According to LDA, Cs4CdHgTe4 (I222) (remark: doubtful: it includes the strain energy of another functional's geometry) has a ΔH_mix relative to Cs2CdTe2 (Ibam) and Cs2HgTe2 (Ibam) of 0.691 meV per atom.